DFT results

Task: estimate the HSE06 result for a neutral Sn-on-Si antisite defect (site 2 of 9) in ordered Sn0.0625Ge0.375Si0.5625 (#6) (32-atom cell).
Answer: theoretical largest Eg near the Fermi energy 0.604 eV and theoretical gap between the highest occupied and lowest unoccupied levels 0.604 eV

Task: estimate the r2SCAN+SOC result for the (11-20) surface of ordered SrMg0.5Zn0.5 (#160) (7.1 Å film).
Answer: work function Φ 2.92 eV

Task: estimate the r2SCAN result for a neutral O interstitial in ordered InP0.8As0.2 (#12) (30-atom cell, from the pure elements).
Answer: formation enthalpy -2.31 eV

Q: What does DD-RSH-CAM give for rutile-type nickel fluoride?
A: The theoretical largest Eg near the Fermi energy is 9.130 eV, the theoretical gap between the highest occupied and lowest unoccupied levels is 9.130 eV and the maximum local spin moment is 1.873 μB.
Measurements on it find a band gap of 9.0 eV and an ordered moment of 2 μB (rutile, for Ni).

Task: estimate the HISS result for Ti2V5W5 (#156).
Answer: density of electronic states g(E) within roughly 0.4 eV on either side of the Fermi level 0.837 states/eV per atom

Q: What does r2SCAN+rVV10 give for a Cr substitutional on Al in L21 NbRu2Al (1 in 8)?
A: The ΔE_sub is 2.62 eV.

Q: What does OFR2 give for beta-Ga2Se3 (Cc)?
A: The theoretical largest Eg near the Fermi energy is 1.309 eV and the theoretical gap between the highest occupied and lowest unoccupied levels is 1.309 eV.
In the lab, Ga2Se3 (Cc) shows a band gap of 1.98 eV (β, 300 K, electrical).

Task: estimate the r2SCAN+D3(BJ) result for the (010) surface of LaLu2AlO6 (#31) (11.1 Å film).
Answer: theoretical minimum direct band gap 3.435 eV

Q: What does PBEsol give for TiNi3Si4 (#26)?
A: The formation energy per atom is -0.55 eV per atom.

Q: What does r2SCAN+SOC give for an Au substitutional on Ag (site 2 of 3) in PtAg5 (#187) (1 in 20) (remark: doubtful: it includes the strain energy of another functional's geometry)?
A: The ΔE_sub is -0.22 eV.

Q: What does PBEsol give for the (11-20) surface of ordered GeS0.5Se0.25Te0.25 (#160) (5.9 Å film)?
A: The electron affinity (EA) is 4.24 eV.

Q: What does SevenNet-l3i5+D3(BJ) (machine-learned potential) give for La4SOSe4 (Amm2)?
A: The isotropic shear modulus μ (Hill approximation) is 27.14 GPa, the Hill Young's modulus EH is 72.14 GPa, the ω_max(Γ) of the simulation cell is 348.1 1/cm, the ν_VRH is 0.329, the longitudinal wave velocity of the polycrystalline aggregate is 4.236 km s⁻¹ and the shear sound speed (polycrystalline) is 2.138 km s⁻¹.